Computed values

L10 AuCu by GGA-PBEsol → density of states within about 0.2 eV of the Fermi energy 0.292 states/eV per atom